formula	space group	method	E_f [eV atom⁻¹]	measured
SrIrSiN	P4/nmm	r2SCAN	-1.2	-
Ba2In4Ga3Bi	P-4m2, no. 115	r2SCAN	-0.4	-
SrBeF4	P21/c, no. 14	r2SCAN	-3.9	-
Nd3WO6(BO3)	P63	r2SCAN	-3.3	-
YAg2GaS4	P1, no. 1	r2SCAN	-1.0	-
Ag2BiGaS4	Pmn21, no. 31	r2SCAN	-0.4	-
Tl2CdP2O7	C2/c, no. 15	r2SCAN	-2.0	-
CaCdSi2O6	P-1, no. 2	r2SCAN	-2.8	-
ErPtAs	P63/mmc, no. 194	r2SCAN	-1.4	-
Na2SrBiH	P4/mmm	r2SCAN+rVV10	-0.7	-
CoGa	C2/m, no. 12	r2SCAN	-0.1	CoGa (B2, Pm-3m): formation enthalpy = -71 kJ/mol
Hf4Rh5Ir	C2/m	r2SCAN	-1.0	-
La5AgSe8	I-4, no. 82	r2SCAN+rVV10	-2.1	-
Ta8Pt	Fmmm, no. 69	r2SCAN	-0.2	-
Sr2Rh2GeSi	P4mm, no. 99	r2SCAN+rVV10	-0.8	-
Y2NiRhAl4	Amm2, no. 38	r2SCAN	-0.8	-